Simulation summary

Task: estimate the HSE06 result for LuB3O6 (#72).
Answer: calculated smallest direct band-gap energy Eg,dir 7.22 eV

Q: What does PBEsol, with HSE06's band energies give for ordered In0.5Al0.5As (#160) (carriers: holes)?
A: The acoustic-phonon share of the inverse hole mobility 1/μh (nearest 5%) is 5 % and the valence-band DOS mass m*_DOS based on HSE06 band energies is 0.37 m0.

Task: estimate the HSE06 result for CuMgVO5H (#19) (temperature: 300) (remark: without scattering by spins).
Answer: BTE-calculated κ_latt in the direction of easiest heat flow at room temperature (DFT-HSE06) 2.79 W/mK, κL,avg (300 K, isotopically pure, BTE, HSE06) 2.31 W/mK, lattice thermal conductivity along the a axis at room temperature from the Boltzmann transport equation with HSE06 1.74 W/mK, lattice thermal conductivity along the b axis at room temperature from the Boltzmann transport equation with HSE06 2.31 W/mK and κL,c (300 K, BTE, HSE06) 2.79 W/mK

Q: What does r²SCAN give for BiRbO3 (#227)?
A: The average volume per atom is 17.2 Å^3/atom.